compound	symmetry	case	theory	calculated band gap [eV]
Rb2KNb3O9	P3m1	at 6 GPa	revPBE0	4.49